Simulation summary

When tetragonal ordered NaMnP₀.₅As₀.₅ (P4mm) (spins ferromagnetic) is calculated with revPBE (remark: doubtful: it includes the strain energy of another functional's geometry), the formation energy is -0.33 eV/atom.
We ran SevenNet-l3i5 (machine-learned potential) on trigonal SiC₃O₈ (P3m1) (remark: doubtful: it relaxed to a cell whose proportions differ from the given one's by over 8%) and found that its formation energy is -1.10 eV/atom.
We ran PBE on tetragonal AgHg₂N (P4/mmm) (remark: doubtful: it includes the strain energy of another functional's geometry) and found that its formation energy is 0.85 eV/atom.
We ran PBEsol on YAlGa2N4 (I-4) and found that its formation energy is -0.97 eV/atom.
We ran PW91 on rhombohedral Tl₂CdSe₂O₆ (R-3m) (remark: doubtful: it includes the strain energy of another functional's geometry) and found that its formation energy is -0.87 eV/atom.
When cubic W₆CoCu (Pm-3) is calculated with LDA (remark: doubtful: it includes the strain energy of another functional's geometry), the formation energy is 0.20 eV/atom.
We ran PBE on RuAg (P-6m2) and found that its formation energy is 0.58 eV/atom.
When a two-dimensional crystal of ZnSiTe₃ is calculated with revPBE (remark: doubtful: it includes the strain energy of another functional's geometry), the formation energy is 0.00 eV/atom.
When monoclinic Ba₂EuWO₆ (C2/m) is calculated with PBE+U, the formation energy is -3.00 eV/atom.
When HfPtS4 (P2/m) is calculated with SCAN (remark: doubtful: it includes the strain energy of another functional's geometry), the formation energy is -1.08 eV/atom.
When SnSiC2 (P-6m2) is calculated with rSCAN (remark: doubtful: it includes the strain energy of another functional's geometry), the formation energy is 1.04 eV/atom.
When rhombohedral ordered AlAs₀.₅Sb₀.₅ (R3m) is calculated with PW91 (remark: doubtful: it includes the strain energy of another functional's geometry), the formation energy is -0.32 eV/atom.
When orthorhombic BiVO₄ (bismuth vanadium tetraoxide) (Cmmm) is calculated with PBE, the formation energy is -1.65 eV/atom.
When monoclinic ordered InAs₀.₂₅P₀.₂₅Sb₀.₅ (Pm) is calculated with PET-MAD-S 1.6 (machine-learned potential), the formation energy is -0.28 eV/atom.
We ran PBE+U on triclinic Fe₂B₂O₅ (iron(II) pyroborate) (P-1) and found that its formation energy is -2.29 eV/atom.
When Ta5NbC3 (Cm) is calculated with optB88-vdW (remark: doubtful: it includes the strain energy of another functional's geometry), the formation energy is -0.62 eV/atom.